α-cristobalite SiO<sub>2</sub>(101) with a single-silanol density of 4.9 nm⁻², band of the bend of SH bonded to Hf (mixed with the torsion of OH bonded to Si; one mode per cell) at the reacting site after the step O-HfCl3* + H2S → O-HfCl2(SH)* + HCl (earlier: HfCl4 binds at O-H and loses Cl as HCl), supercell cross-section 1.6 nm² by rev-vdW-DF2 (remark: not checked against measurements; the product may have lower forms) => infrared intensity (per cell, field normal to the surface) 0.0 km/mol
Ge(100)-(2×1) with the dangling bond of each dimer atom saturated by H, band of the rock of CH3 bonded to N (mixed with the antisymmetric N-C stretch of CH3 bonded to N; the 3rd highest in wavenumber of 3 such; one mode per cell) at the reacting site after the step Ge-H* + SiMe3(NMe2) → Ge-NMe2* + SiHMe3, supercell cross-section 1.3 nm² by PBEsol (remark: not checked against measurements; the product may have lower forms) => infrared intensity (per cell, field normal to the surface) 0.2 km/mol
Si(001)-(2×1) surface terminated with hydrogen except at the reaction site, band of the twist of SiH2 bonded to Cl and Sn (one mode per cell) at the reacting site after the step SiH2Cl2(g) → SiH2Cl* + Cl* (at the two atoms of one dimer (bare Si and bare Sn)), supercell cross-section 2.4 nm² by r2SCAN+rVV10 (remark: not checked against measurements; this method's intensities are noisy on Si and Ge, and weak ones by twofold or more; the product may have lower forms) => infrared intensity (per cell, field normal to the surface) 0.6 km/mol
(10-10) face of AlN whose topmost Al atoms each carry one NH<sub>2</sub> and whose topmost N atoms each carry one H, band of the rock of CH3 bonded to Si (mixed with the rock of NH2 bonded to Al; the 2nd highest in wavenumber of 3 such; 2 modes per cell) at the reacting site after the step N-H* + SiMe3(NMe2) → N-SiMe3* + HNMe2, supercell cross-section 0.9 nm² by PBEsol (remark: not checked against measurements; the product may have lower forms) => infrared intensity (per cell, field normal to the surface) 1.1 km/mol
α-Al<sub>2</sub>O<sub>3</sub>(0001) (hydroxylated, bridging OH: 15.3 nm⁻²), band of the O-H stretch of hydrogen-bonded OH bonded to two Al (one mode per cell) at the reacting site after the step O-HfCl3* + H2O → O-HfCl2(OH)* + HCl (earlier: HfCl4 binds at O-H and loses Cl as HCl), supercell cross-section 1.4 nm² by PBEsol (remark: not checked against measurements; the product may have lower forms; rough, from few k-points) => infrared intensity (per cell, summed over both in-plane directions) 230 km/mol
(0001) surface of β-Si<sub>3</sub>N<sub>4</sub> bearing 6.0 NH<sub>2</sub> and 6.0 NH per square nanometer, band of the rock of CH3 bonded to C (mixed with the rock of CH3 bonded to N; C-C stretch of CH3 bonded to C; the highest in wavenumber of 3 such; 2 modes per cell) at the reacting site after the step N-H* + Hf(NEtMe)4 → N-Hf(NEtMe)3* + HNEtMe, supercell cross-section 1.5 nm² by PBEsol (remark: not checked against measurements; the product may have lower forms) => infrared intensity (per cell, field normal to the surface) 1.6 km/mol
hydroxylated monoclinic HfO2(-111), with 2.3 terminal OH and 2.3 bridging OH per nm², band of the umbrella of CH3 bonded to Si (3 modes per cell) at the reacting site after the step O-H* + SiMe3Cl → O-SiMe3* + HCl, 1.3 nm² cell by rev-vdW-DF2 (remark: not checked against measurements; the product may have lower forms) => infrared intensity (per cell, field normal to the surface) 18 km/mol
hydroxylated monoclinic ZrO2(-111), with 4.5 bridging OH per nm², band of the O-H stretch of OH bonded to two Zr (the higher in wavenumber of 2 such; one mode per cell) at the reacting site after the step O-H* + HfCl4 → O-HfCl3* + HCl, 1.3 nm² cell by PBEsol (remark: not checked against measurements; the product may have lower forms) => infrared intensity (per cell, field normal to the surface) 11 km/mol